At the HSE06 + Boltzmann transport with a constant mean free path level, B2 ScAg (Pm-3m) (relaxed using the r2SCAN functional) (remark: not checked against measurements) shows a transverse orbital magnetoresistance Δρ/ρ (averaged over three axes, with field times mean free path at 100 T nm) of 1.0 %, a transverse orbital magnetoresistance Δρ/ρ (averaged over three axes, with field times mean free path at 1000 T nm) of 20 %, a longitudinal orbital magnetoresistance Δρ/ρ (averaged over three axes, with field times mean free path at 100 T nm) of 0.25 % and a longitudinal orbital magnetoresistance Δρ/ρ (averaged over three axes, with field times mean free path at 1000 T nm) of 4.7 %. At the B2GP-PLYP-D3(BJ)//ωB97X-D3(BJ) level, the gas-phase dissociative electron attachment e⁻ + Te(NMe2) → Te + NMe2⁻ (remark: not checked against measurements) shows a thermochemical threshold energy at 0 K of 1.44 eV. According to DD-r2SCAN, interstitial Ag in monoclinic HfO2 (P21/c) (net spin 1 μB at charge 0 and 0 μB at charge -1) (remark: one charge is never the lowest (negative U); the host also self-traps holes; such values missed their lab check) has a vertical emission energy if radiative (hole capture at charge -1) of 3.64 eV and a vertical photoionization energy (hole release from charge 0) of 6.23 eV. At the r²SCAN level, Hf_In–V_In in bixbyite indium oxide (Ia-3) (charge state -2, on the In site with 6 O neighbors at 2.18 Å and the In site with 6 O neighbors at 2.13–2.23 Å) (remark: such values missed their lab check, which had only other elements) shows an initial-state In 3d binding-energy shift from the perfect crystal (mean over 2 atoms 2.9 Å from the defect's centre) of -0.80 eV, an initial-state In 3d binding-energy shift from the perfect crystal (mean over 2 atoms 4.4 Å from the defect's centre) of -0.99 eV and an initial-state In 3d binding-energy shift from the perfect crystal (one atom 5.0 Å from the defect's centre) of -1.01 eV. At the PBEsol ΔSCF on r2SCAN+rVV10 geometries level, an F atom (bonded to Si, and to In of the surface) of intact adsorbed SiF4 on amorphous InGaZnO4 with a surface OH density of 6.9 nm⁻² (areal coverage of 0.86 per square nanometer) (remark: its lab check passed, but had no case like this; one small patch, and a learned potential made the glass; the surface is metastable, as it has a lower form; a bond of the surface opens) shows a core-level F 1s binding energy (from the vacuum level of the adsorbate-free surface, calibrated to one measured line) of 690.25 eV. According to ωB97M-V//r2SCAN+rVV10, the reaction O-H* + AlMe2(OiPr) → O-AlMe(OiPr)* + CH4 (AlMe2(OiPr) = isopropoxodimethylaluminium) at a full inhibitor layer of acetic acid (bound by AcOH + OH* → C2H3O2* + H2O; 3.4 per nm²) on OH-terminated amorphous SiO2 (4.1 OH nm⁻²) (supercell area of 1.45 nm²) (remark: not checked against measurements; an unconfirmed saddle; one patch of a glass that a learned potential made; the slab has a lower form) has a transition-state energy (relative to the separated reactants) of -0.13 eV, an activation barrier (from the adsorbed state) of 1.33 eV and a shift of the transition-state energy by the inhibitor (inhibited less uninhibited surface, each at its best site) of 0.81 eV. According to r2SCAN+rVV10 with HSE06 band edges, the Ta_i defect in 2H-tungsten diselenide (P63/mmc) (remark: a lower state may be missing) has a zero phonon line (hole capture at charge +1) of 1.22 eV, a relaxation energy (hole capture at charge +1) of 0.02 eV and an emission width at 300 K (hole capture at charge +1) of 0.08 eV. According to PBEsol, rutile TiO2 with 2 Ti replaced by Al and 1 oxygen vacancy in a supercell of 8 formula units (lowest-energy configuration found, (001) film under +2% biaxial strain, space group Cm, ideal rutile axes with a ≤ b, single domain at 0 K and constant strain) (remark: the same calculation in r2SCAN+rVV10 missed its lab check; the cell is polar, so this may be a frozen ferroelectric's response; undoped rutile TiO2 comes out much too soft) has a permittivity between fields of ±1 MV/cm (normal to the film) of 85.2, a polarization induced by 1 MV/cm (normal to the film, in the stiffer sense) of 6.89 μC/cm² and an energy density stored at 1 MV/cm (normal to the film, in the stiffer sense) of 3.30 J/cm³. At the r²SCAN level, the Cl_O defect in rutile (titanium dioxide) shows a Bader charge of the Cl atom (defect charge +1) of -0.59 e. According to RPBE, CaCo2Si2 (I4/mmm) (remark: not checked against measurements) has a product ρλ of resistivity and mean free path (constant mean free path, along a) of 17.7 ×10⁻¹⁶ Ω m², a product ρλ of resistivity and mean free path (constant mean free path, along c) of 12.8 ×10⁻¹⁶ Ω m² and a product ρλ of resistivity and mean free path (constant mean free path, averaged over directions) of 15.7 ×10⁻¹⁶ Ω m². According to transition-state theory on ωB97M-V//r2SCAN+rVV10 with a CCSD(T) cluster correction, the etch step (*Si)2SiF2 + H2O(g) → (*Si)SiF2(OH) + *SiH (H2O breaking the Si-Si back bond; once the site has reacted with 1 HF) on Si(100)(2×1)-H, one H atop each dimer atom (cell area 1.18 nm²) (remark: r2SCAN+rVV10 missed its lab check on barriers) has a log10 of the rate of crossing the barrier in s⁻¹ (from the gas at 1 Torr, per free site, 25 °C) of -19.2, a log10 of the rate of crossing the barrier in s⁻¹ (from the gas at 1 Torr, per free site, 250 °C) of -10.2, a log10 of the rate of crossing the barrier in s⁻¹ (from the gas at 1 Torr, per free site, 600 °C) of -5.3, a log10 of the rate constant of crossing the barrier in s⁻¹ (from the adsorbed state, 25 °C) of -13.2 and a log10 of the rate constant of crossing the barrier in s⁻¹ (from the adsorbed state, 250 °C) of -2.9. At the r²SCAN level, ruthenium diffusion via vacancies in Mo (molybdenum) (Im-3m) (substituting for Mo, as a complex with a vacant Mo site) shows a Bader charge of Ru (at the transition state) of -0.89 e, a magnetic moment of Ru (at the transition state) of 0.0 μB, a relaxation volume (at the transition state) of -8.1 Å³ and a shortest Ru-Mo distance (at the transition state) of 2.65 Å.